First-principles data

r2SCAN on r2SCAN+rVV10 geometries run on isolated slab of 4 cation layers cleaved from bulk rutile GeO₂ (P42/mnm) along the (110) plane, 4 adsorbed HF per face in a 2×1 cell (36 Å²) (remark: not checked against measurements; some molecules are loosely bound and turn easily; sensitive to the arrangement of H) finished: unsigned vacuum potential jump ΔV_vac between opposite faces = 0.01 eV
LDA on r2SCAN+rVV10 geometries run on slab model of the tetragonal HfO₂ (110) surface (P42/nmc, free-standing, 6 cation layers), planes indexed using lattice constants 3.6, 3.6, 5.2 Å, after adsorption of 2 NH₃ on each face of the 26 Å² cell (remark: not checked against measurements; it may have no barrier to the lower form; sensitive to the arrangement of H; only metastable) finished: unsigned vacuum potential jump ΔV_vac between opposite faces = 0.02 eV
r2SCAN on r2SCAN+rVV10 geometries run on P-3m1 hexagonal La₂O₃ (0001) film, free-standing, 4 cation layers, hkl for a 3.9 × 3.9 × 6.1 Å cell, 2×2 in-plane cell, +1 NH₃ per face per 53 Å² (remark: not checked against measurements; sensitive to the arrangement of H) finished: unsigned vacuum potential jump ΔV_vac between opposite faces = 0.00 eV
PBEsol on r2SCAN+rVV10 geometries run on slab model of the tetragonal ZrO₂ (101) surface (P42/nmc, free-standing, 8 cation layers), (a, b, c) = (3.6, 3.6, 5.2) Å for indexing, 2:1 F-for-O exchange on both faces, 4 O replaced per face per 45 Å² cell (remark: not checked against measurements; it may have no barrier to the lower form; only metastable) finished: unsigned vacuum potential jump ΔV_vac between opposite faces = 0.78 eV
PBEsol on r2SCAN+rVV10 geometries run on unsupported (100)-oriented slab of 6 cation layers from the P42/mnm body-centred tetragonal polymorph of ZnO, hkl for a 5.5 × 5.5 × 3.3 Å cell, 2×1 in-plane cell, +2 HF per face per 36 Å² (remark: not checked against measurements; sensitive to the arrangement of H) finished: unsigned vacuum potential jump ΔV_vac between opposite faces = 0.00 eV
LDA on r2SCAN+rVV10 geometries run on isolated slab of 6 cation layers cleaved from bulk rutile SnO₂ (P42/mnm) along the (100) plane, 3 adsorbed HF per face in a 2×1 cell (30 Å²) (remark: not checked against measurements; some molecules are loosely bound and turn easily; sensitive to the arrangement of H) finished: unsigned vacuum potential jump ΔV_vac between opposite faces = 0.00 eV
r2SCAN on r2SCAN+rVV10 geometries run on Pbcn Hf₀.₅Zr₀.₅O₂ (101) slab in vacuum (8 cation layers), Miller indices referred to a 4.9 × 5.7 × 5.2 Å cell, alternating Hf and Zr planes, 3 H₂O adsorbed per 41 Å² cell on each surface (remark: not checked against measurements; sensitive to the arrangement of H) finished: unsigned vacuum potential jump ΔV_vac between opposite faces = 0.01 eV